First-principles data

Crystal; Case; Method; Remark; Result
N vacancy with added O near the interface of Al2O3 on GaN(0001); 1.5 Å into the GaN from its (0001) gallium-face interface with Al2O3 (interface 1); HISS; "one site in one model; not checked against measurements"; "binding energy of O relative to a free O atom (positive if bound), charge state 0 before and after binding 7.18 eV; binding energy of O relative to a free O atom (positive if bound), charge state -1 before and after binding 7.00 eV; binding energy with respect to free atomic oxygen for a Fermi level at the GaN conduction-band edge (positive means favourable) 7.00 eV"
Ga dangling bond (backed by three N) with added O near the interface of SiO2 on the polar faces of GaN; 0.6 Å into the GaN from its (0001) gallium-face interface with SiO2 (interface 1); r2SCAN meta-GGA; "one site in one model; the site was built around H, so may be tight; a lower structure may be missing; the passivant also bonds to other atoms; not checked against measurements"; "binding energy of O relative to a free O atom (positive if bound), charge state 0 before and after binding 4.40 eV; binding energy of O relative to a free O atom (positive if bound), charge state -1 before and after binding 6.86 eV; oxygen binding energy referenced to the isolated atom (Fermi energy at the center of the GaN bandgap, positive if favorable) 4.09 eV; binding energy with respect to free atomic oxygen for a Fermi level at the GaN conduction-band edge (positive means favourable) 6.32 eV"
a Se vacancy with added O near the interface of amorphous HfO2 on monolayer WSe2; 1.6 Å into the monolayer WSe2 from interface 1; r2SCAN+rVV10; "one site in one model; not checked against measurements"; "binding energy of O relative to a free O atom (positive if bound), charge state 0 before and after binding 7.50 eV; binding energy of O relative to a free O atom (positive if bound), charge state -2 before and after binding 6.44 eV; binding energy (positive if bound) relative to a free O atom (Fermi level at the VBM of monolayer WSe2) 7.50 eV; binding energy (positive if bound) relative to a free O atom (Fermi level at mid-gap of monolayer WSe2) 7.50 eV; binding energy (positive if bound) relative to a free O atom (Fermi level at the CBM of monolayer WSe2) 7.06 eV"
near-interface N vacancy with incorporated O in the Si3N4/Si(001) stack; 0.1 Å from interface 1 on the Si side; r2SCAN meta-GGA; "one site in one model; not checked against measurements"; "binding energy of O relative to a free O atom (positive if bound), charge state +1 before and after binding 8.47 eV; binding energy of O relative to a free O atom (positive if bound), charge state 0 before and after binding 8.29 eV; binding energy of O relative to a free O atom (positive if bound), charge state -1 before and after binding 7.91 eV; binding energy relative to an isolated O atom with the Fermi level at the Si valence band maximum (positive = bound) 8.47 eV; O binding energy with respect to the isolated atom, Fermi energy at the centre of the Si band gap (positive if binding is favourable) 8.29 eV; O binding energy with respect to the isolated atom, Fermi energy at the conduction-band edge of Si (positive if binding is favourable) 8.09 eV"